Simulation summary

| Compound | Functional | Remark | Result |
|---|---|---|---|
| largely disordered IrTi/Al2O3 stack, interfacial oxygen 4.5 nm⁻² | DFT (r2SCAN) | a learned potential made the glass | work function of the parted electrode 4.142 eV |
| W/HfO2 stack | DFT (r2SCAN) | a learned potential made the glass | work function of the parted electrode 4.310 eV; unrelaxed work of separation 3.078 J/m² |
| Fe on amorphous HfO2 | DFT (r2SCAN) | a learned potential made the glass | work function of the parted electrode 4.033 eV; unrelaxed work of separation 2.399 J/m² |
| largely disordered Ca on amorphous Al2O3 with 7 O/nm² between them | DFT (r2SCAN) | a learned potential made the glass | work function of the parted electrode 2.866 eV |